{"formula": "Sr₂I₃Br", "sg": "C2/m, no. 12", "xc": "r²SCAN+rVV10", "average QTAIM charge of Sr [e]": 1.57, "average QTAIM charge of I [e]": -0.77, "average QTAIM charge of Br [e]": -0.83}
{"formula": "Y₂Co₃Ga intermetallic", "sg": "P6₃/mmc, no. 194", "xc": "r²SCAN", "average QTAIM charge of Y [e]": 1.48, "average QTAIM charge of Co [e]": -0.69, "average QTAIM charge of Ga [e]": -0.88}